## hydroxylated (001) surface of monoclinic HfO2 with 7.6 bridging OH groups per nm², P atom (bonded to 3 H, and to Hf of the surface) of intact adsorbed PH3, adsorbed at a surface density of 0.95 × 10¹⁴ per cm²
PBEsol ΔSCF on r²SCAN+rVV10 geometries results
remark: its lab check passed, but had no case like this
core-level P 2p3/2 binding energy (from the vacuum level of the adsorbate-free surface, calibrated to one measured line): 136.49 eV

## bare Ge(100), with buckled dimers (p(2×2)), P atom (bonded to 3 H, and to Ge of the surface) of intact adsorbed PH3, coverage 0.78 per nm²
r²SCAN ΔSCF on r²SCAN+rVV10 geometries results
remark: its lab check passed, but had no case like this
core-level P 2p3/2 binding energy (from the vacuum level of the adsorbate-free surface, calibrated to one measured line): 136.54 eV